Computed values

fluorine at the Σ9 (221)[1-10] symmetric tilt grain boundary in fcc rhodium (most stable site, one solute atom per 0.87 nm²) was studied in DFT (r2SCAN), where its shortest F-Rh distance from the solute equals 2.06 Å, its Bader charge of the F solute equals -0.68 e, its Hirshfeld magnetic moment of the F solute equals 0.00 μB and its Voronoi volume of the F solute equals 15.1 Å³.